When a (110) slab of HfN₅NbZr₃ in I4mm (slab thickness = 6.8 Å) is calculated with optPBE-vdW, the WF is 2.74 eV.
We ran DFT-r2SCAN on a selenium atom occupying a sulfur lattice site in Cd₂Hg₂STe₃ in R3m (1-in-4 replacement) and found that its unit-cell edge length a is 4.549 Å, its lattice parameter c is 44.37 Å, its average nearest-neighbor distance at the 4-coordinate dopant site is 2.743 Å and its volumetric strain based on volume per atom is 0.714 %.